First-principles data

GLLB-SC predicts that ordered Mg0.25Zn0.5Cd0.25Te (space group Pm) has a conduction-band effective mass of 0.12 m_e.
r2SCAN gives AuInTi (space group F-43m) a conduction-band effective mass of 0.67 m_e.
LDA predicts that ordered Ga0.25Al0.75P0.5Sb0.5 (space group Cm) has a conduction-band effective mass of 0.20 m_e.
r²SCAN+D3(BJ)-ATM gives Mg2MoO5 (space group Cmcm) a conduction-band effective mass of 1.40 m_e.
HSE06 predicts that Sr3GeN3 (space group R-3) has a conduction-band effective mass of 0.84 m_e.
PBEsol predicts that BeMgSe4Zn2 (space group P3m1) has a conduction-band effective mass of 0.14 m_e.
v2-sregTM gives As2SSe2 (space group R-3m) a conduction-band effective mass of 0.13 m_e.
TM predicts that Ag2TeF6 (space group R-3) has a conduction-band effective mass of 1.57 m_e.